Computed values

Within ωB97M-V/SMD//B3LYP-D4, the aqueous cleavage of the Si-N bond of Si(NH2)3-N(CH3)SiH3 (a cluster model of SiCN) by HF2⁻ (3 further explicit waters, etchant at 1 mol/L, associative path) (remark: this method missed its lab check; probably overstates the barrier, as another protonated group would leave first; ωB97M-V's Si-N barriers are far below those from measured etch rates) is found to have an effective activation Gibbs energy at 25 °C (maximum rise above the lowest preceding minimum, reactants included) of 62.5 kJ mol⁻¹, a log10 of the Eyring rate constant per bond (s⁻¹) at 25 °C and 1 M etchant of 1.8 and a log10 of the dilute-limit bimolecular TST rate constant per bond in M⁻¹ s⁻¹ at 25 °C of 5.2.

Within r2SCAN+rVV10//rev-vdW-DF2, the reaction cyclo[CH(SiH3)CHCHCHCH]* → cyclo[CH(SiH2)CHCHCHCH]* + H* on Si-terminated TiSi(210) (axes b < c < a) (remark: the same calculation in rev-vdW-DF2 missed its lab check) is found to have an activation energy (Ea) relative to the adsorbed reactant state of 0.22 eV and an apparent activation energy relative to the gas-phase reactant of -1.55 eV.

Within r2SCAN + transition-state theory with r2SCAN vibrations, the aluminum self-interstitial in tetragonal HfAl₃ [I4/mmm] (TiAl3 prototype, Pearson symbol tI8) (remark: this method missed its lab check on diffusion in compounds) is found to have a log10 of the defect diffusion coefficient along the c axis in cm²/s at 300 °C of -13.4.

Within PBEsol, a (110) superlattice composed of the perovskites SrTiO₃ and LaAlO₃ (sublayers of 2 and 2 cation planes, respectively, stress-free P2/m structure) (remark: not checked against measurements) is found to have a lowest zone-center optical phonon frequency of the 40-atom cell without LO-TO splitting of 38 cm-1 and a highest optic-mode wavenumber at the Brillouin-zone centre (cell of 40 atoms, LO–TO splitting omitted) of 823 cm-1.

Within optB88-vdW//rev-vdW-DF2, AlH(CH3)Br adsorbed on Al-terminated Al3Ta(110) (remark: the same calculation in rev-vdW-DF2 missed its lab check) is found to have an energy of adsorption (negative = exothermic) of -2.02 eV and a formation energy referenced to solid Al and gas-phase HBr, CH₄ and H₂ of -2.25 eV.

acac transfer from adsorbed Al(acac)I2 to the Al/Ni-terminated NiAl(110) surface to leave adsorbed AlI₂ (acac: acetylacetonate) was studied in rev-vdW-DF2 (remark: this method puts whole depositions too far uphill), where its reaction energy E_rxn, non-interacting separate adsorbates equals 0.25 eV.

Within PBE0-D3(BJ), the gas-phase reaction BMe3(NCMe) → BMe3 + MeCN (NCMe: acetonitrile) (remark: this method missed its lab check) is found to have a bond dissociation energy at 298 K (as an enthalpy) of 24.9 kJ mol⁻¹ and a ΔS(298 K, 1 bar) for the reaction of 170 J/(mol K).

An O atom (bonded to 2 Si at 1.62 Å with an angle of 124°; 3.3 Å from the defect's centre; 5.0 Å into the amorphous SiO2 from the interface) at an O vacancy (charge 0; 5.2 Å into the amorphous SiO2 from the interface) in a stack of model 2 of the SiO₂/Si(001) interface was studied in HSE06 ΔSCF (remark: atoms' shifts narrowly missed their lab check; one small model of the interface), where its O 1s core-electron binding energy shift (ΔCEBE), zeroed at the interior average of the amorphous SiO₂ film without the defect equals 0.03 eV.

Within r2SCAN+rVV10, a 4-atom Au cluster on the bare, p(2×2)-reconstructed Ge(100) surface with buckled dimers (lowest-lying isomer found, unreacted with the support) (remark: this method missed its lab check; may include a change of the surface itself; rests on an intact structure that is metastable against reacting with the surface; the flat form isn't level) is found to have an Eb/n relative to isolated adatoms (positive = attractive) of 0.21 eV.

the aqueous equilibrium [Fe(H2O)6]³⁺ + C2H4O7P2⁴⁻ ⇌ [Fe(C2H5O7P2)(OH)(H2O)3]⁻ + 2 H2O (ligand, in any protonation state: 1-hydroxyethane-1,1-diphosphonate) was studied in r2SCAN-D4/SMD//B3LYP-D4 with no outer waters (remark: the same calculation in ωB97M-V/SMD missed its lab check; the method's mean absolute error on like measurements is 8.8 log units), where its log10 of the complex formation constant at 25 °C equals 57.5.

the SiCl₄–MoSi₂(110) adsorption system (tetragonal substrate, molybdenum/silicon surface termination) was studied in rev-vdW-DF2 (remark: this method missed its lab check on binding energies), where its harmonic-oscillator adsorption free energy at 10 Pa, 200 °C equals -0.64 eV, its harmonic-oscillator adsorption free energy at 10 Pa, 300 °C equals -0.41 eV and its harmonic-oscillator adsorption free energy at 10 Pa, 400 °C equals -0.18 eV.

Within LAK + Boltzmann transport with a constant mean free path, orthorhombic SnNiLu [Pnma] (r²SCAN geometry, b < a < c setting) (remark: the same calculation in r2SCAN missed its lab check) is found to have a 295 K ordinary Hall coeff. (low field, B along a, − for electrons, + for holes) of 4.85 ×10⁻¹⁰ m³/C, an ordinary RH (B ∥ b, B → 0, 295 K) of 0.092 ×10⁻¹⁰ m³/C, a low-field ordinary RH (295 K, H ∥ c) of 2.13 ×10⁻¹⁰ m³/C and an orientationally averaged weak-field ordinary Hall coefficient at 295 K of 2.36 ×10⁻¹⁰ m³/C.

Within RPBE//rev-vdW-DF2, the reaction Mo(acac)* → Mo* + acac* on Mo(321) (acac: acetylacetonate) is found to have an activation energy (Ea) relative to the adsorbed reactant state of 0.06 eV.

Mn at the Σ3(111)[11̄0] coherent twin boundary in fcc Cu (substituted for Cu, areal solute concentration 1.51 atoms/nm²) was studied in PBEsol + Landauer transport (remark: the same calculation in r2SCAN missed its lab check on pure metals' clean boundaries; the solute hardly binds there; the solute's site lies off the boundary plane; what a magnetic solute adds depends strongly on the functional; may not be converged), where its RA of the spin-up channel alone equals 0.0847 fΩ m² and its specific resistance, ↓ spin channel only equals 0.348 fΩ m².

The reaction O-H* + AlH3(NMe3) → O-AlH2(NMe3)* + H2 (AlH3(NMe3) = trihydrido(trimethylamine)aluminium) on methyl-terminated amorphous SiO₂ with residual OH (2.8 Si-CH₃ and 1.4 OH per nm²), a model of SiOCH (supercell area of 1.45 nm²) was studied in rev-vdW-DF2//r2SCAN+rVV10 (remark: not checked against measurements; one patch of a glass that a learned potential made; the slab may have a lower form), where its reaction energy from the separated reactants to the adsorbed products equals -1.95 eV, its net reaction energy with reactants and products at infinite separation equals -1.90 eV and its desorption energy of the gaseous by-product equals 0.05 eV.

Within LAK on r2SCAN geometries, an O atom (neighbours Ga at 1.86 Å (which has 3 O), Ga at 1.88 Å (5 O), Ga at 1.91 Å (4 O); 2.6 Å from the defect) at an O vacancy holding one H (charge 0; as H on metal; the missing O was bonded to 3 Ga; nearest metals Ga at 1.9 Å, Ga at 2.0 Å, Ga at 3.0 Å, Ga at 3.0 Å and Ga at 3.0 Å) in Ga₂O₃ in the amorphous phase (remark: a learned potential made the glass; this form is never the stable one in HSE06) is found to have a site-projected s spin magnetisation (PAW sphere) of 0.011 electrons and a np↑ − np↓ within the atomic PAW sphere of 0.059 electrons.

An O vacancy (charge +1; the missing O was bonded to 1 Ga and 2 Zn; nearest metals Zn at 1.6 Å, Zn at 2.0 Å, Ga at 2.8 Å, Ga at 3.2 Å and Ga at 3.4 Å) in amorphous Ga-Zn mixed oxide with a molar Ga-to-Zn ratio of 1:1 was studied in LAK on r2SCAN geometries (remark: not checked against measurements; a learned potential made the glass; this form is never the stable one in HSE06), where its rms width of the whole ESR spectrum from In, Ga and H hyperfine coupling equals 3.2 mT, its standard deviation σ of the entire In, Ga and H hyperfine pattern in ESR after removing the nucleus with the largest contribution equals 2.7 mT and its spin participation ratio (as a fraction of a cell of about 160 atoms) equals 0.037.

Within r2SCAN, an O atom (bonded to 3 In; to 4 In without the defect; 2.58 Å from the defect) at an O vacancy holding one H (charge -1; as H on metal; the missing O was bonded to 3 In and 1 Ga; nearest metals Zn at 1.4 Å, In at 1.8 Å, In at 2.3 Å, Ga at 3.0 Å and Ga at 3.5 Å) in amorphous InGaZnO₄ with a low mass density of 5.53 g cm⁻³ (remark: not checked against measurements; a learned potential made the glass; metals trap two of the electrons, and in HSE06 such forms are almost never as stable as charge +1; includes a lasting rearrangement of the glass; without the cell's charged background, about 0.2 eV higher per unit of positive charge; with the core hole its sign may differ) is found to have an initial-state O 1s core-level binding energy shift relative to the O average in the defect-free film of 0.12 eV and an initial-state oxygen 1s core-electron binding energy minus that of the same atom without the defect of 0.28 eV.

Within PW6B95-D3(BJ)//ωB97X-D3(BJ), the product-side complex on the gas-phase silylation pathway from MoO₂F₂ + SiH₂Cl₂ to MoO₂(SiHCl₂)F + HF (multiplicity: singlet) (remark: not checked against measurements) is found to have a H − H(separated reactants) at 298 K of 80.0 kJ mol⁻¹.

Oxygen at the antimony position in zinc blende AlSb (off-centre O configuration, q = -1, n_def = 1 × 10^20 cm^-3, phonon–electron scattering omitted) was studied in PBEsol (partly with r2SCAN force constants) + T-matrix and Boltzmann transport (remark: the same calculation in r2SCAN missed its lab check on dopants that give free carriers; the defect's scattering is probably a little low), where its average phonon-defect scattering rate at 0.5 THz equals 0.77 ns⁻¹, its average phonon-defect scattering rate at 1 THz equals 24 ns⁻¹, its average phonon-defect scattering rate at 1.5 THz equals 65 ns⁻¹, its average phonon-defect scattering rate at 2 THz equals 110 ns⁻¹ and its average phonon-defect scattering rate at 3 THz equals 130 ns⁻¹.

Within LAK on r2SCAN geometries, a Zn atom (neighbours O at 1.84, 1.87 and 2.07 Å; nearest metal Zn at 2.81 Å; 2.16 Å from the defect) at an O vacancy (charge +1; the missing O was bonded to 1 Ga and 3 Zn; nearest metals Ga at 2.0 Å, Zn at 2.2 Å, Zn at 2.3 Å, Zn at 2.7 Å and Zn at 3.3 Å) in amorphous Ga-Zn oxide (Ga:Zn = 1:2) (remark: not checked against measurements; a learned potential made the glass; the isotropic part lacks core polarization; this form is never the stable one in HSE06) is found to have an a_iso(⁶⁷Zn) of -3.1 MHz, a ⁶⁷Zn hyperfine principal value (smallest in magnitude) of 0.9 MHz, a ⁶⁷Zn hyperfine tensor eigenvalue of second-largest magnitude of -3.4 MHz and a largest-magnitude principal value of the ⁶⁷Zn hyperfine tensor of -6.9 MHz.

Within CCSD(T)//PBE0-D3(BJ), the gas-phase reaction Sb(OiPr)3 → Sb(OiPr)2 + OiPr (remark: not checked against measurements) is found to have a bond dissociation energy at 298 K (as an enthalpy) of 334.0 kJ mol⁻¹.

Within r2SCAN+rVV10//rev-vdW-DF2, the reaction CH2CO* → CH2* + CO* on Ir(111) (remark: the same calculation in rev-vdW-DF2 missed its lab check) is found to have an activation energy (Ea) relative to the adsorbed reactant state of 0.60 eV and an apparent activation energy relative to the gas-phase reactant of -1.59 eV.

an isolated system of one neutral silicon atom and one neutral tellurium atom (state: lowest found, energy reference: free atoms) was studied in scalar-relativistic CCSD(T) (remark: not checked against measurements), where its interatomic potential at 0.25 Å equals 7766.3 eV, its interatomic potential at 0.3 Å equals 5183.6 eV, its interatomic potential at 0.35 Å equals 3590.8 eV, its interatomic potential at 0.45 Å equals 1831.5 eV, its interatomic potential at 0.5 Å equals 1361.8 eV and its interatomic potential at 0.6 Å equals 808.2 eV.

Within r2SCAN+rVV10, TiO₂:Te (rutile, 1 Te_Ti in 16 f.u.) (stress-free, space group Fmm2, the ideal rutile cell's axes a ≤ b) (remark: this method missed its lab check; functionals disagree on how polar it is; the cell is polar, so this may be a frozen ferroelectric's response; its symmetry isn't settled; undoped rutile TiO2 comes out much too soft) is found to have an a-axis soft-mode frequency of 0 cm-1, a soft-mode frequency along the b axis of 0 cm-1, a c-axis soft-mode frequency of 31 cm-1, a soft-mode share of the a-axis lattice permittivity of 0.79, a relative contribution of the soft mode to the lattice dielectric constant along b of 0.79 and a c-axis soft-mode contribution normalized to the c-axis ionic dielectric constant of 0.78.

Within r2SCAN, a titanium interstitial in monoclinic HfO₂ (μ_tot(q = +4) = 0 μB, μ_tot(q = +3) = 1 μB) (remark: such barriers missed their lab check, and real ones can be far lower) is found to have an activation barrier for capture of an electron at charge +4, Marcus model of 0.65 eV.

Within DD-PBE0, V_O in a-In-Zn-O (In:Zn = 5:1) (remark: a learned potential made the glass; not checked against measurements; leaves out sites that trap nothing; some of its traps are shallow in r2SCAN, and may ionise in a larger cell) is found to have a SD of the (+2/0) CTL over sites of 0.51 eV, a site-to-site standard deviation of the +2/0 thermodynamic transition level, allowing any energy-lowering hop in each charge state of 0.41 eV and an inter-site standard deviation of the ε(+2/0) transition level, same-site charge states of 0.44 eV.

Within r2SCAN+rVV10, one Ne atom in H-containing amorphous SiOCN (11 at.% H, simulated as Si₄₀O₄₀N₁₈C₁₀H₁₄) (lowest-energy site in one cell, centered 2.88 Å from the nearest atom of the pristine glass, shortest contact Ne–H 2.87 Å) (remark: not checked against measurements; the glass is a bond-switching model) is found to have a binding energy of the dissolved species in the host (free gas as zero, negative if bound) of -0.15 eV and a ZPE term in the dissolution energy of 0.01 eV.

Within a collision-limit estimate on ωB97M(2)//PBE0-D3(BJ), the gas-phase reaction Ge(NMe2)2(OH)2 → Ge(NMe2)(OH)2 + NMe2 (remark: not checked against measurements) is found to have an upper bound on log10(k∞/s⁻¹) at 200 °C of -14.7, an upper bound on log10(k∞/s⁻¹) at 300 °C of -8.6 and an upper bound on log10(k∞/s⁻¹) at 400 °C of -4.3.

Within r2SCAN+rVV10, the band of the bend of GeH bonded to Ge and two Si (2 modes per cell) at the reacting site before the step Cl* + H* → HCl(g) (at two bonded surface atoms (Ge-Cl and Ge-H)) on Si(110) slab with H atoms on the remaining surface sites (simulation cell of 1.3 nm²) is found to have a min. harmonic freq. in the band of 564 cm-1 and a highest harmonic frequency in the band of 586 cm-1.

the first transition state in the aqueous cleavage of the Si-N bond of Si(NHSiH3)(OSiH3)(OH)-NHSiH3 (a cluster model of silicon oxynitride) by HF2⁻ (3 further explicit waters, etchant at 1 mol/L, associative path; at this point: Si-F forms) was studied in ωB97M-V/SMD//B3LYP-D4, where its Wiberg bond order between the central Si and the leaving N equals 0.78, its q_IAO(central Si) equals 1.81 e, its IAO-derived partial atomic charge on the N being displaced equals -1.18 e and its Wiberg bond index of the forming Si–F bond equals 0.18.

Within scalar-relativistic r2SCAN, an isolated system of one neutral zinc atom and one neutral tungsten atom (lowest electronic state found, classical scattering, repulsive part of the potential, Zn projectile on a stationary W target, lab-frame energy) (remark: not checked against measurements) is found to have a nuclear stopping cross-section εn at an incident energy of 136 eV of 230 eV Å², a nuclear stopping cross-section εn at an incident energy of 407 eV of 441 eV Å², a nuclear stopping cross-section εn at an incident energy of 1356 eV of 844 eV Å² and a nuclear stopping cross-section εn at an incident energy of 4067 eV of 1430 eV Å².